CoRhIr2 in I4/mmm by HSE06 → computed bandgap energy 0.00 eV